At the r²SCAN level, MoNi (space group Pmma) (on the lattice of MoPt) shows a density of states within about 0.2 eV of the Fermi level of 1.000 states/eV per atom and a mean Fermi velocity of 2.911 10⁵ m/s. According to HSE12s, Bi1 Cu1 Ge1 Te1 (space group R3m, rhombohedral) has a density of states within about 0.2 eV of the Fermi level of 0.078 states/eV per atom. According to LAK, Mg1 N1 Zr2 (space group R-3m, rhombohedral) has a density of states within about 0.2 eV of the Fermi level of 0.563 states/eV per atom and a mean Fermi velocity of 3.456 10⁵ m/s. At the HSEsol level, Ag1 Cu2 Ru1 (space group F-43m, cubic) shows a density of states within about 0.2 eV of the Fermi level of 0.388 states/eV per atom, a spin polarisation near the Fermi level of -44.93 % and a largest spin moment on one atom of 2.041 μB. At the HSE level, Al2 In2 N3 Sb1 (space group Cm, monoclinic) shows a density of states within about 0.2 eV of the Fermi level of 0.151 states/eV per atom. According to SCAN, P1 Pt1 Sr2 (space group Amm2, orthorhombic) has a density of states within about 0.2 eV of the Fermi level of 0.563 states/eV per atom and a mean Fermi velocity of 3.055 10⁵ m/s. At the GGA-PBEsol level, Rh1 Y1 (space group Pm-3m, cubic) (lattice fixed to that of RhIn) (remark: doubtful) shows a density of states within about 0.2 eV of the Fermi level of 0.373 states/eV per atom and a mean Fermi velocity of 4.226 10⁵ m/s. According to optB86b-vdW, C1 Si1 Sn2 (space group R3m, rhombohedral) (remark: doubtful) has a density of states within about 0.2 eV of the Fermi level of 0.376 states/eV per atom. At the GGA-PBEsol level, Ba2 Ru1 S6 Sr1 (space group R-3, rhombohedral) (remark: not the ground state) shows a density of states within about 0.2 eV of the Fermi level of 0.978 states/eV per atom, a spin polarisation near the Fermi level of 11.49 % and a largest spin moment on one atom of 1.144 μB. At the DFT-LDA level, As2 La3 Te1 (space group Immm, orthorhombic) shows a density of states within about 0.2 eV of the Fermi level of 0.351 states/eV per atom. At the BLYP level, Co2 Ge2 In1 (space group P-3m1, trigonal) shows a density of states within about 0.2 eV of the Fermi level of 0.432 states/eV per atom. According to HSE, Ag1 Al1 Ta1 (space group Imma, orthorhombic) has a density of states within about 0.2 eV of the Fermi level of 0.403 states/eV per atom.